Computed values

HSE06 gives Ruddlesden–Popper NaLaTiO4 a calculated minimum direct band gap of 4.377 eV.

HSE06 predicts that a (11-20) thin film of ordered Ga0.25Al0.75P0.75As0.25 (roughly 10 angstroms thick, using the ordered phase's crystallographic axes, outermost arsenic atoms replaced by antimony) has a calculated minimum direct band gap of 2.353 eV.

LDA (VWN) predicts that bulk Janus 2H-MoSSe has a calculated minimum direct band gap of 1.524 eV.

HSE12s gives a sheet of HfZrTiS6 in Cm (2 layers) (remark: doubtful: the run may have ended in a false, metastable or unconverged electronic or spin state) a calculated minimum direct band gap of 1.550 eV.